a-SiO₂ with F coverage of 4.1 nm⁻², C atom (bonded to H and 2 N; C-N 1.31 to 1.36 Å) of intact adsorbed 1,2,4-triazole, coverage = 0.69/nm2 by r2SCAN+rVV10 (remark: one small patch, and a learned potential made the glass; the surface is metastable, as it has a lower form) => bond length C-H 1.08 Å, height above the adsorbate-free surface's top heavy atom 1.4 Å